DFT results

compound, space group, system, functional, remark, result
monoclinic ZrO₂, "P2₁/c, #14", "niobium–vacancy complex (Nb_Zr–V_O), charge -1, spin 1, on the O site with 4 Zr at a mean 2.21 Å, about C1 symmetry, nucleus: Nb with 6 O at 2.12 to 2.27 Å, part of the defect and with the most spin", PBEsol on HSE06 geometries, "transition-metal guests' couplings missed their lab check; the orbital term is left out, and may be large", dipolar ⁹³Nb hyperfine coupling T (A∥ = A_iso + 2T) 21.0 MHz
amorphous In-Zn-O with In:Zn = 1:3, -, "Zn atom (bonded to 3 O; to 4 O without the defect; 1.47 Å from the defect) at an O vacancy with one H 3.0 Å away (charge -1; as H on metal; the missing O was bonded to 1 In and 3 Zn; the metals nearest to the vacant site are Zn at 1.4 Å, Zn at 1.5 Å, In at 2.1 Å, Zn at 2.5 Å and Zn at 3.2 Å)", HSE06 on r2SCAN geometries, "such values missed their lab check; a learned potential made the glass; it may ionize in a larger cell; metals trap two of the electrons, and in HSE06 such forms are almost never as stable as charge +1", ⁶⁷Zn quadrupolar coupling constant C_Q 14.7 MHz